formula, theory, remark, result
amorphous Hf41Zr32Al27 oxide, r²SCAN+rVV10, a learned potential made the glass; this method failed its lab check; its conductivities tend to be low, Allen-Feldman thermal conductivity (100 K) 0.412 W/(m K); Allen-Feldman thermal conductivity (150 K) 0.596 W/(m K); Allen-Feldman thermal conductivity (200 K) 0.739 W/(m K); Allen-Feldman thermal conductivity (250 K) 0.844 W/(m K); Allen-Feldman thermal conductivity (400 K) 1.02 W/(m K); Allen-Feldman thermal conductivity (500 K) 1.07 W/(m K)
a-Ta0.44Hf0.32Y0.24O2.1, r²SCAN+rVV10, a learned potential made the glass; this method failed its lab check; its conductivities tend to be low, Allen-Feldman thermal conductivity (100 K) 0.410 W/(m K); Allen-Feldman thermal conductivity (150 K) 0.557 W/(m K); Allen-Feldman thermal conductivity (200 K) 0.665 W/(m K); Allen-Feldman thermal conductivity (250 K) 0.744 W/(m K); Allen-Feldman thermal conductivity (400 K) 0.873 W/(m K); Allen-Feldman thermal conductivity (500 K) 0.913 W/(m K)
a-As0.45Se0.21S0.34, r²SCAN+rVV10, a learned potential made the glass; this method failed its lab check; its conductivities tend to be low, Allen-Feldman thermal conductivity (600 K) 0.155 W/(m K)
a-Sb0.32Te0.55Se0.13, r²SCAN+rVV10, a learned potential made the glass; this method failed its lab check; its conductivities tend to be low, Allen-Feldman thermal conductivity (600 K) 0.156 W/(m K)
"a-SiAlOxNy (Si:Al = 93:7, O:N = 39:61)", r²SCAN+rVV10, a learned potential made the glass; this method failed its lab check; its conductivities tend to be low, Allen-Feldman thermal conductivity (100 K) 0.459 W/(m K); Allen-Feldman thermal conductivity (150 K) 0.735 W/(m K); Allen-Feldman thermal conductivity (200 K) 0.948 W/(m K); Allen-Feldman thermal conductivity (250 K) 1.11 W/(m K); Allen-Feldman thermal conductivity (400 K) 1.40 W/(m K); Allen-Feldman thermal conductivity (500 K) 1.50 W/(m K)
amorphous C90B5N5 at 3.092 g/cm³, r²SCAN+rVV10, a learned potential made the glass; this method failed its lab check; its conductivities tend to be low, Allen-Feldman thermal conductivity (100 K) 0.461 W/(m K); Allen-Feldman thermal conductivity (150 K) 0.910 W/(m K); Allen-Feldman thermal conductivity (200 K) 1.38 W/(m K); Allen-Feldman thermal conductivity (250 K) 1.83 W/(m K); Allen-Feldman thermal conductivity (400 K) 2.81 W/(m K); Allen-Feldman thermal conductivity (500 K) 3.21 W/(m K)
a-Hf0.83Si0.17O2, r²SCAN+rVV10, a learned potential made the glass; this method failed its lab check; its conductivities tend to be low, Allen-Feldman thermal conductivity (600 K) 0.919 W/(m K)
a-Hf0.65Ti0.19La0.16O1.92, r²SCAN+rVV10, a learned potential made the glass; this method failed its lab check; its conductivities tend to be low, Allen-Feldman thermal conductivity (600 K) 0.949 W/(m K)
a-Ag0.2Ge0.19Si0.11S0.5, r²SCAN+rVV10, a learned potential made the glass; this method failed its lab check; its conductivities tend to be low, Allen-Feldman thermal conductivity (600 K) 0.238 W/(m K)
a-Ti0.65Zr0.35O2, r²SCAN+rVV10, a learned potential made the glass; this method failed its lab check; its conductivities tend to be low, Allen-Feldman thermal conductivity (100 K) 0.505 W/(m K); Allen-Feldman thermal conductivity (150 K) 0.744 W/(m K); Allen-Feldman thermal conductivity (200 K) 0.919 W/(m K); Allen-Feldman thermal conductivity (250 K) 1.04 W/(m K); Allen-Feldman thermal conductivity (400 K) 1.24 W/(m K); Allen-Feldman thermal conductivity (500 K) 1.31 W/(m K)
amorphous Hf82Sc13Mg5 oxide, r²SCAN+rVV10, a learned potential made the glass; this method failed its lab check; its conductivities tend to be low, Allen-Feldman thermal conductivity (100 K) 0.412 W/(m K); Allen-Feldman thermal conductivity (150 K) 0.577 W/(m K); Allen-Feldman thermal conductivity (200 K) 0.703 W/(m K); Allen-Feldman thermal conductivity (250 K) 0.794 W/(m K); Allen-Feldman thermal conductivity (400 K) 0.942 W/(m K); Allen-Feldman thermal conductivity (500 K) 0.987 W/(m K)
a-Si0.87Mg0.13O1.87, r²SCAN+rVV10, a learned potential made the glass; the cells have voids; this method failed its lab check; its conductivities tend to be low, Allen-Feldman thermal conductivity (100 K) 0.452 W/(m K); Allen-Feldman thermal conductivity (150 K) 0.630 W/(m K); Allen-Feldman thermal conductivity (200 K) 0.754 W/(m K); Allen-Feldman thermal conductivity (250 K) 0.843 W/(m K); Allen-Feldman thermal conductivity (400 K) 1.00 W/(m K); Allen-Feldman thermal conductivity (500 K) 1.06 W/(m K)
a-Al0.82Zr0.13Ta0.05O1.615, r²SCAN+rVV10, a learned potential made the glass; this method failed its lab check; its conductivities tend to be low, Allen-Feldman thermal conductivity (100 K) 0.481 W/(m K); Allen-Feldman thermal conductivity (150 K) 0.762 W/(m K); Allen-Feldman thermal conductivity (200 K) 0.982 W/(m K); Allen-Feldman thermal conductivity (250 K) 1.15 W/(m K); Allen-Feldman thermal conductivity (400 K) 1.42 W/(m K); Allen-Feldman thermal conductivity (500 K) 1.51 W/(m K)
"glassy Zn–Ge–In–O (29.3 at.% Zn, 10.9 at.% Ge, 3.5 at.% In and 56.3 at.% O)", r²SCAN+rVV10, a learned potential made the glass; this method failed its lab check; its conductivities tend to be low, Allen-Feldman thermal conductivity (100 K) 0.437 W/(m K); Allen-Feldman thermal conductivity (150 K) 0.550 W/(m K); Allen-Feldman thermal conductivity (200 K) 0.622 W/(m K); Allen-Feldman thermal conductivity (250 K) 0.670 W/(m K); Allen-Feldman thermal conductivity (400 K) 0.744 W/(m K); Allen-Feldman thermal conductivity (500 K) 0.766 W/(m K)
a-Hf0.71Y0.19Si0.1O1.905, r²SCAN+rVV10, a learned potential made the glass; this method failed its lab check; its conductivities tend to be low, Allen-Feldman thermal conductivity (600 K) 0.935 W/(m K)
amorphous Ti48Ta25Ge20Nb7 oxide, r²SCAN+rVV10, a learned potential made the glass; this method failed its lab check; its conductivities tend to be low, Allen-Feldman thermal conductivity (100 K) 0.402 W/(m K); Allen-Feldman thermal conductivity (150 K) 0.562 W/(m K); Allen-Feldman thermal conductivity (200 K) 0.680 W/(m K); Allen-Feldman thermal conductivity (250 K) 0.767 W/(m K); Allen-Feldman thermal conductivity (400 K) 0.916 W/(m K); Allen-Feldman thermal conductivity (500 K) 0.966 W/(m K)
"a-HfMgOxNy (Hf:Mg = 67:33, O:N = 87:13)", r²SCAN+rVV10, a learned potential made the glass; this method failed its lab check; its conductivities tend to be low, Allen-Feldman thermal conductivity (100 K) 0.387 W/(m K); Allen-Feldman thermal conductivity (150 K) 0.547 W/(m K); Allen-Feldman thermal conductivity (200 K) 0.670 W/(m K); Allen-Feldman thermal conductivity (250 K) 0.758 W/(m K); Allen-Feldman thermal conductivity (400 K) 0.900 W/(m K); Allen-Feldman thermal conductivity (500 K) 0.943 W/(m K)
a-Si0.78O0.1H0.12 (2.380 g/cm3), r²SCAN+rVV10, a learned potential made the glass; this method failed its lab check; its conductivities tend to be low, Allen-Feldman thermal conductivity (600 K) 0.697 W/(m K)
a-Hf0.63Ta0.19Y0.12Si0.06O2.035, r²SCAN+rVV10, a learned potential made the glass; this method failed its lab check; its conductivities tend to be low, Allen-Feldman thermal conductivity (600 K) 0.928 W/(m K)
amorphous Si62Ca38 oxynitride with 22% N, r²SCAN+rVV10, a learned potential made the glass; this method failed its lab check; its conductivities tend to be low, Allen-Feldman thermal conductivity (600 K) 1.02 W/(m K)
"a-SiLaOxNy (Si:La = 94:6, O:N = 65:35)", r²SCAN+rVV10, a learned potential made the glass; this method failed its lab check; its conductivities tend to be low, Allen-Feldman thermal conductivity (600 K) 1.21 W/(m K)
a-P0.13Se0.87, r²SCAN+rVV10, a learned potential made the glass; this method failed its lab check; its conductivities tend to be low, Allen-Feldman thermal conductivity (100 K) 0.131 W/(m K); Allen-Feldman thermal conductivity (150 K) 0.136 W/(m K); Allen-Feldman thermal conductivity (200 K) 0.139 W/(m K); Allen-Feldman thermal conductivity (250 K) 0.140 W/(m K); Allen-Feldman thermal conductivity (400 K) 0.141 W/(m K); Allen-Feldman thermal conductivity (500 K) 0.141 W/(m K)
amorphous B53C26H16Si5 at 2.004 g/cm³, r²SCAN+rVV10, a learned potential made the glass; this method failed its lab check; its conductivities tend to be low, Allen-Feldman thermal conductivity (100 K) 0.381 W/(m K); Allen-Feldman thermal conductivity (150 K) 0.624 W/(m K); Allen-Feldman thermal conductivity (200 K) 0.828 W/(m K); Allen-Feldman thermal conductivity (250 K) 0.989 W/(m K); Allen-Feldman thermal conductivity (400 K) 1.28 W/(m K); Allen-Feldman thermal conductivity (500 K) 1.38 W/(m K)
a-Al0.71Si0.15Ca0.14O1.505, r²SCAN+rVV10, a learned potential made the glass; this method failed its lab check; its conductivities tend to be low, Allen-Feldman thermal conductivity (600 K) 1.43 W/(m K)
a-Ta0.52Ba0.19Ti0.17Ge0.12O2.07, r²SCAN+rVV10, a learned potential made the glass; this method failed its lab check; its conductivities tend to be low, Allen-Feldman thermal conductivity (600 K) 0.707 W/(m K)
a-Ta0.54Mg0.37Hf0.09O1.9, r²SCAN+rVV10, a learned potential made the glass; this method failed its lab check; its conductivities tend to be low, Allen-Feldman thermal conductivity (600 K) 0.932 W/(m K)
"a-HfLaAlZrOxNy (Hf:La:Al:Zr = 37:31:25:7, O:N = 78:22)", r²SCAN+rVV10, a learned potential made the glass; this method failed its lab check; its conductivities tend to be low, Allen-Feldman thermal conductivity (600 K) 0.860 W/(m K)
amorphous As18S82, r²SCAN+rVV10, a learned potential made the glass; this method failed its lab check; its conductivities tend to be low, Allen-Feldman thermal conductivity (100 K) 0.137 W/(m K); Allen-Feldman thermal conductivity (150 K) 0.147 W/(m K); Allen-Feldman thermal conductivity (200 K) 0.151 W/(m K); Allen-Feldman thermal conductivity (250 K) 0.154 W/(m K); Allen-Feldman thermal conductivity (400 K) 0.157 W/(m K); Allen-Feldman thermal conductivity (500 K) 0.158 W/(m K)
amorphous Ge33S67, r²SCAN+rVV10, a learned potential made the glass; this method failed its lab check; its conductivities tend to be low, Allen-Feldman thermal conductivity (600 K) 0.232 W/(m K)
"a-ZrHfYOxNy (Zr:Hf:Y = 45:34:21, O:N = 92:8)", r²SCAN+rVV10, a learned potential made the glass; this method failed its lab check; its conductivities tend to be low, Allen-Feldman thermal conductivity (600 K) 1.05 W/(m K)
"a-C-H-Si (15 at.% H and 14 at.% Si, balance C, 2.812 g/cm3)", r²SCAN+rVV10, a learned potential made the glass; the glass is under strong stress; this method failed its lab check; its conductivities tend to be low, Allen-Feldman thermal conductivity (100 K) 0.395 W/(m K); Allen-Feldman thermal conductivity (150 K) 0.680 W/(m K); Allen-Feldman thermal conductivity (200 K) 0.936 W/(m K); Allen-Feldman thermal conductivity (250 K) 1.15 W/(m K); Allen-Feldman thermal conductivity (400 K) 1.58 W/(m K); Allen-Feldman thermal conductivity (500 K) 1.75 W/(m K)
amorphous In77Ga17Sn6 oxide, r²SCAN+rVV10, a learned potential made the glass; this method failed its lab check; its conductivities tend to be low, Allen-Feldman thermal conductivity (100 K) 0.455 W/(m K); Allen-Feldman thermal conductivity (150 K) 0.599 W/(m K); Allen-Feldman thermal conductivity (200 K) 0.699 W/(m K); Allen-Feldman thermal conductivity (250 K) 0.767 W/(m K); Allen-Feldman thermal conductivity (400 K) 0.869 W/(m K); Allen-Feldman thermal conductivity (500 K) 0.898 W/(m K)